Computed values

PBE+U predicts that MnNiVO4 [Cmcm, orthorhombic] has a magnetization M of 0.6 Bohr magnetons per atom.